First-principles data

We ran GGA-PBE on tetragonal FSi<sub>2</sub>Y<sub>3</sub> (P-4m2) and found that its density of states within about 0.4 eV of the Fermi level is 0.660 states/eV per atom.
We ran r²SCAN on orthorhombic Ba<sub>2</sub>O<sub>6</sub>TaZr (Cmmm) and found that its density of states within about 0.4 eV of the Fermi level is 0.192 states/eV per atom.
We ran GGA-PBE on bcc gold and found that its density of states within about 0.4 eV of the Fermi level is 0.286 states/eV per atom.
When monoclinic MoTe<sub>4</sub>Zr (P2<sub>1</sub>/m) is calculated with rVV10, the density of states within about 0.4 eV of the Fermi level is 0.453 states/eV per atom.
When a neutral Ir-on-Ti antisite in TiIrO4 (Cmmm) (24-atom cell) is calculated with GGA-PBEsol, the density of states within about 0.4 eV of the Fermi level is 0.374 states/eV per atom.
We ran GGA-PBEsol on tetragonal CuSi<sub>2</sub>Zr (P4/nmm) (at a (001) biaxial strain of -1%, indices referred to the ordered structure's axes) and found that its density of states within about 0.4 eV of the Fermi level is 0.342 states/eV per atom.
When a neutral vacant tantalum site (site 2 of 2) in monoclinic C<sub>5</sub>Hf<sub>2</sub>Ta<sub>3</sub> (C2/m) (30-atom supercell) is calculated with optB86b-vdW, the density of states within about 0.4 eV of the Fermi level is 0.219 states/eV per atom.
When a neutral Se-on-Mo antisite in NbMoSe2S2 (P3m1) (24-atom cell) is calculated with PBE+D3(BJ), the density of states within about 0.4 eV of the Fermi level is 0.527 states/eV per atom.
We ran DFT-LDA on bismuth substituting for platinum in a sheet of PtSe<sub>2</sub> (platinum diselenide) (25% Bi doping) and found that its density of states within about 0.4 eV of the Fermi level is 0.209 states/eV per atom.
When aluminum substituting for tantalum in 1T-tantalum diselenide (P-3m1) (doped with 11.1% aluminum and biaxially strained by -3% in the (0001) plane) is calculated with DFT-LDA, the density of states within about 0.4 eV of the Fermi level is 0.475 states/eV per atom.
We ran GGA-PBEsol on Sn substituting for Al (next to 2 Ir and 6 Rh) in IrRh2Al3 (C2/m) (1 in 12) and found that its density of states within about 0.4 eV of the Fermi level is 0.361 states/eV per atom.
We ran GGA-PBE on hexagonal FeSe (P63/mmc) and found that its density of states within about 0.4 eV of the Fermi level is 1.126 states/eV per atom, its spin polarisation near the Fermi level is -43.98 % and its largest spin moment on one atom is 2.270 μB.
When orthorhombic K<sub>2</sub>NNa<sub>2</sub>P<sub>3</sub>Pb<sub>2</sub> (Fmm2) is calculated with GGA-PBE, the density of states within about 0.4 eV of the Fermi level is 0.377 states/eV per atom.
When molybdenum substituting for niobium in hexagonal NbSe<sub>4</sub>V (P-6m2) (site fraction 1/4) is calculated with GGA-PBE, the density of states within about 0.4 eV of the Fermi level is 0.520 states/eV per atom, the spin polarisation near the Fermi level is -16.13 %, the net spin moment of the cell is 3.575 μB and the largest spin moment on one atom is 1.135 μB.
We ran r²SCAN on a freestanding sheet of TiSe<sub>2</sub> (titanium diselenide) and found that its density of states within about 0.4 eV of the Fermi level is 0.193 states/eV per atom.
We ran GGA-PBE on phosphorus substituting for carbon (site 1 of 2) in trigonal CGeSi<sub>2</sub> (P3m1) (site fraction 1/8) and found that its density of states within about 0.4 eV of the Fermi level is 0.178 states/eV per atom.